compound; system; method; r(Mo–I) of the scissile bond [angstrom]; Mo–I Mayer BO (bond cleaved in the reaction); Si–I distance (bond formed in the reaction) [angstrom]; Mayer bond order (MBO) of the Si–I bond created during the reaction
product-side complex along the gas-phase abstraction path from MoI4 + SiH3 to MoI3 + SiH3I; quartet PES; ωB97X-D3(BJ); 2.81; 0.54; 2.47; 0.98